{"formula": "clean (100) surface of TiN", "case": "Co(CO)3(NO) adsorbed on a full inhibitor layer of butanethiol (bound by BuSH → C4H9S* + ½ H2; 5.6 per nm²), lateral cell area: 1.78 nm²", "xc": "r²SCAN+rVV10", "remark": "not checked against measurements; its electronic state is in doubt; the reference layer relaxed to a lower form", "molecular adsorption energy (negative if bound) [eV]": -0.28}